First-principles data

With DFT-r2SCAN, we obtain for S at the bcc Mo Σ9 (114)[1-10] symmetric tilt GB (one solute atom per 0.84 nm²) (remark: not checked against measurements) an E(solute at its as-cleaved free-surface site) − E(solute on a substitutional site in bulk Mo) of -4.44 eV.